[r2SCAN+rVV10] α-cristobalite SiO₂(101) surface with 4.9 single silanol groups/nm², reaction O-H* + Ti(NEtMe)4 → O-Ti(NEtMe)3* + HNEtMe (first ligand exchange), simulation cell of area 1.63 nm²: vibrational zero-point contribution to the adsorption energy ΔE_ads in the pre-reaction complex = -0.01 eV, zero-point vibrational energy (ZPVE) correction to the energy of reaction, from separated reactants to separated products = 0.03 eV
[r2SCAN+rVV10] ZrCl4 adsorbed on bare amorphous HfO2, coverage 0.84 per nm², reacted: split into ZrCl3 (on Hf and O) and Cl (on Hf), 1 Zr-Cl bond opened (remark: not checked against measurements; one small patch, and a learned potential made the glass; other products may be lower): reactive chemisorption energy, gas-phase reference (negative = exothermic) = -3.96 eV